Compound & Symmetry & Case & Functional & Remark & Result \\
\hline
zinc blende InP & - & interstitial In (In_i), in its lowest form at each charge & HSE06 hybrid DFT & - & ΔV_rel (q = +3, E_F = E_V) 33.8 Å³; relaxation volume (charge state +3, electron reservoir at the CBM) 76.4 Å³; dΔE_f/dε for (001) in-plane biaxial strain (positive in tension), q = +3, ε_F = 0 at the VBM -136 meV/%; dE^f/dε under [110] uniaxial tension, charge state +3, E_F = E_V -67 meV/% \\
cubic NbC (niobium carbide) & Fm-3m & O interstitial (O_i), most stable site, O takes a site of C and pushes that atom out, O next to 6 Nb and 1 C, host C displaced off the lattice sites & r2SCAN meta-GGA & rough, from a coarse k-mesh & trace of the relaxation volume tensor 9.1 Å³ \\